DFT results

Compound & System & Functional & Remark & Shortest bond length Ti-Ti [Å] & Longest bond length Ti-Ti [Å] & Bond length Ti-Cl (to the adsorbate) [Å] & Bond length Ti-W (to the adsorbate) [Å] \\
\hline
bare Ti(0001) & surface Ti atom (bonded to 9 Ti, and to Cl and W of the adsorbate; 0.1 Å above the adsorbate-free surface's top heavy atom; one of 2 alike) beside the adsorbed product of the step WCl5 → WCl4* + Cl*, coverage 0.84 per nm² & r2SCAN+rVV10 & the product may have lower forms & 2.68 & 3.04 & 2.45 & 3.24 \\